First-principles data

At the HISS + one-dimensional multiphonon theory with HSE06 coupling level, Mg on Zn's site next to N on O's site in InGaZnO4 in P2/m (with its cations ordered, on the O site with 2 Ga + 2 Zn neighbours at a mean 2.03 Å, net spin 1 μB at charge 0 and 0 μB at charge -1) (remark: the pair isn't bound at some charges; such values missed their lab check badly, and real capture can be far faster) shows a direct MPE electron capture cross section at 300 K (initial charge 0) of 3.2e-15 cm². At the r2SCAN with half a core hole level, an O atom (of a hydroxyl; neighbours In at 2.22 Å (which has 5 O), In at 2.26 Å (5 O), In at 2.27 Å (6 O); H at 1.002 Å; 1.0 Å from the defect) at interstitial H (charge +1; as a hydroxyl; nearest metals In at 2.5 Å, In at 2.6 Å, In at 2.7 Å, In at 2.8 Å and Zn at 2.9 Å) in amorphous In-Zn oxide (In:Zn = 5:1) (1 eV broadening, energy scale calibrated to ZnO's measured peak) (remark: such values missed their lab check; a learned potential made the glass) shows a photon energy at which the O K-edge absorption cross section first reaches 0.25 Mb of 532.69 eV, an O K-edge XAS centroid (528–548 eV) of 539.97 eV, an oxygen K-edge absorption peak energy (1st of 4 peaks) of 534.3 eV, an O K-edge absorption peak energy (2nd of 4 peaks) of 540.1 eV, an energy position of peak 3 of 4 in the O K-edge absorption spectrum of 541.9 eV and a 4th peak energy in O K-XANES (of 4 peaks) of 546.3 eV. At the harmonic transition-state theory on RPBE//rev-vdW-DF2 level, the reaction ZrHCpCl2* + H* → ZrCpCl2* + H2* on Al-terminated D023-ZrAl3(110) shows a base-10 logarithm of the per-site reverse rate constant in s⁻¹ at 300 °C and unit coverages of 2.1. At the r2SCAN+rVV10 level, an unsupported (201) nanosheet comprising 8 cationic layers of antipolar Pbca-Hf0.5Zr0.5O2 (indexing cell: 10.0 × 5.2 × 5.1 Å, cation order: alternating Hf/Zr planes, H2O coverage: 6 per 75 Å² cell on each face) (remark: not checked against measurements; some molecules are loosely bound and turn easily; sensitive to the arrangement of H) shows an average bond length in cation layer 7 from the surface with the higher vacuum level of 2.143 Å and an average bond length in cation layer 8 from the surface with the higher vacuum level of 2.115 Å.